The neutral point defect Va_Si (next to 4 Si, 1 Ti and 3 V) in TiVSi4 (No. 12) (36-atom simulation cell, with respect to the elemental phases) was studied in r²SCAN+D3(BJ), where its energy of formation equals 0.23 eV.
The neutral point defect v_Si (next to 4 Ge) in Si2GeSn (No. 160) (32-atom simulation cell, with respect to the elemental phases) was studied in HSE06 hybrid DFT (remark: doubtful: it includes the strain energy of another functional's geometry), where its energy of formation equals 2.64 eV.
Within vdW-DF-cx, the neutral point defect Mo_S (site 5 of 8) in TaWMo2S8 (No. 6) (24-atom simulation cell, with respect to the elemental phases) (remark: doubtful: it includes the strain energy of another functional's geometry) is found to have an energy of formation of 4.78 eV.
The neutral point defect La_i in La2H2Cl3I (No. 156) (32-atom simulation cell, with respect to the elemental phases) was studied in HSE06+D3(BJ) (remark: doubtful: it includes the strain energy of another functional's geometry), where its energy of formation equals 1.59 eV.
The neutral point defect v_Al in BeGaAlSe4 (No. 82) (56-atom simulation cell, with respect to the elemental phases) was studied in DFT (PBEsol), where its energy of formation equals 4.88 eV.
The neutral point defect O_i in Sr4TaTi3O12 (No. 229) (40-atom simulation cell, with respect to the elemental phases) was studied in MACE-MPA-0 (machine-learned potential), where its energy of formation equals 0.26 eV.
The neutral point defect v_Zn in PtCu6Zn (No. 123) (32-atom simulation cell, with respect to the elemental phases) was studied in DFT (PBEsol), where its energy of formation equals 1.71 eV.
Within r²SCAN+D4, the neutral point defect N_As (site 1 of 2) in InGa2N2As (No. 156) (48-atom simulation cell, with respect to the elemental phases) (remark: doubtful: it includes the strain energy of another functional's geometry) is found to have an energy of formation of -0.61 eV.
Within HSE06 hybrid DFT, the neutral point defect v_Ru (13-fold site) in NbRu3Ge2 (No. 123) (24-atom simulation cell, with respect to the elemental phases) (remark: doubtful: it includes the strain energy of another functional's geometry) is found to have an energy of formation of 2.18 eV.
The neutral point defect H_i in Hf2TiSnS8 (No. 156) (36-atom simulation cell, with respect to the elemental phases) was studied in SevenNet-0+D3(BJ) (machine-learned potential), where its energy of formation equals 0.02 eV.
Within r2SCAN meta-GGA, the neutral point defect v_Hf (site 1 of 3) in Hf3S4Te2 (No. 156) (36-atom simulation cell, with respect to the elemental phases) (remark: doubtful: it includes the strain energy of another functional's geometry) is found to have an energy of formation of 4.85 eV.
The neutral point defect v_Cu in Hf2TiCu4Si4 (No. 12) (33-atom simulation cell, with respect to the elemental phases) was studied in PET-OMat-S (machine-learned potential), where its energy of formation equals 0.84 eV.
The neutral point defect Ag_i in Ag3GaBi3S8 (No. 166) (30-atom simulation cell, with respect to the elemental phases) was studied in r²SCAN-L (remark: doubtful: it includes the strain energy of another functional's geometry), where its energy of formation equals -0.54 eV.
Within PET-OMAD-S (machine-learned potential), a neutral W-on-Mo antisite in Sn2WMo2S10 (P1) (30-atom cell, from the pure elements) (remark: doubtful: it includes the strain energy of another functional's geometry) is found to have an energy of formation of 0.22 eV.
Within OFR2, a neutral P-on-Sb antisite in GaAlPSb (P2/m) (32-atom cell, from the pure elements) (remark: doubtful: it includes the strain energy of another functional's geometry) is found to have an energy of formation of -0.79 eV.
Within DFT (PBEsol), a neutral Ta-on-Hf antisite in HfTa2Nb2 (R-3m) (35-atom cell, from the pure elements) is found to have an energy of formation of -0.16 eV.
The neutral point defect Va_Si (next to 6 Si, 2 Ti, 2 V and 2 Zr) in ZrTiV2Si8 (No. 1) (36-atom simulation cell, with respect to the elemental phases) was studied in DFT (PBEsol), where its energy of formation equals 0.56 eV.
Within r2SCAN meta-GGA, a neutral Ti vacancy (next to 8 Ti) in Ti3Ag2 (I4/mmm) (25-atom cell, Ag-rich) is found to have an energy of formation of 1.86 eV.
The neutral point defect v_In (site 5 of 6) in In6GaTe4Se3 (No. 8) (42-atom simulation cell, with respect to the elemental phases) was studied in HSE06 hybrid DFT (remark: doubtful: it includes the strain energy of another functional's geometry), where its energy of formation equals 0.20 eV.
Within DFT (PBEsol), the neutral point defect Al_Pd in Ba2Pd6AlB (No. 12) (30-atom simulation cell, with respect to the elemental phases) is found to have an energy of formation of 0.21 eV.
The neutral point defect v_Cu (site 4 of 5) in Cu14ZnIn (No. 123) (32-atom simulation cell, with respect to the elemental phases) was studied in SevenNet-0 (machine-learned potential), where its energy of formation equals 1.01 eV.
Within r2SCAN meta-GGA, a neutral Al-on-In antisite (site 1 of 2) in Sc4In2AlN7 (Imm2) (28-atom cell, from the pure elements) is found to have an energy of formation of -2.69 eV.
The neutral point defect v_Hf in a sheet of Hf2TiSe2Te4 (27-atom simulation cell, with respect to the elemental phases) was studied in r2SCAN meta-GGA, where its energy of formation equals 5.44 eV.
Within DFT (PBEsol), the neutral point defect Ag_Au (13-fold site) in Au4Ag3Al (No. 123) (32-atom simulation cell, with respect to the elemental phases) is found to have an energy of formation of 0.29 eV.